Computed values

CuAuNiSn2 [P3m1], on the lattice of CuAuAgSn2 by HISS => density of states within about 0.2 eV of the Fermi level 0.290 states/eV per atom
Zr$_6$CuGa$_2$ [P$\bar{6}$2m] by MS1 => density of states within about 0.2 eV of the Fermi level 1.126 states/eV per atom
TaWCr$_2$C$_4$ [C2/m], with the lattice vectors of TaWV$_2$C$_4$ by r²SCAN => density of states within about 0.2 eV of the Fermi level 0.392 states/eV per atom, spin polarisation near the Fermi level 17.26 %, largest spin moment on one atom 2.273 μB
Mo4IrRhCu2 [P4/mmm], -4.5% biaxial strain in the (001) plane, other dimensions held by r²SCAN => density of states within about 0.2 eV of the Fermi level 0.891 states/eV per atom, energy relative to the unstrained cell 119.0 meV/atom, mean in-plane stress, positive in tension -33.81 GPa
TaWTi2C4 [C2/m] by HSE => density of states within about 0.2 eV of the Fermi level 0.286 states/eV per atom
Ca$_2$CoRh$_3$ [R$\bar{3}$m] by AM05 => density of states within about 0.2 eV of the Fermi level 1.101 states/eV per atom, spin polarisation near the Fermi level -37.08 %, largest spin moment on one atom 1.355 μB
MgSc$_2$HfO [P4/mmm] by GGA-PBEsol => density of states within about 0.2 eV of the Fermi level 0.583 states/eV per atom
ThCr2Si2-type BaRh$_2$As$_2$ by LDA (VWN) => density of states within about 0.2 eV of the Fermi level 0.697 states/eV per atom
ZrNiAs [Cmcm], +0.8% biaxial strain in the (001) plane by rev-vdW-DF2 => density of states within about 0.2 eV of the Fermi level 0.872 states/eV per atom, energy relative to the unstrained cell 1.198 meV/atom, mean in-plane stress, positive in tension 1.317 GPa
Pd$_4$Cu$_3$Sn$_2$ [C2/m], (100) biaxial strain, ε = -1% by GGA-PBEsol => density of states within about 0.2 eV of the Fermi level 0.282 states/eV per atom, energy relative to the unstrained cell 2.305 meV/atom, mean in-plane stress, positive in tension -2.553 GPa
LiY$_2$Cu$_2$ [P4/mbm], under an applied pressure of 8 GPa by r2SCAN+rVV10 (remark: doubtful) => density of states within about 0.2 eV of the Fermi level 0.688 states/eV per atom
RhPd3 [Pmmn] by LDA => density of states within about 0.2 eV of the Fermi level 2.220 states/eV per atom, spin polarisation near the Fermi level -1.36 %, largest spin moment on one atom 0.420 μB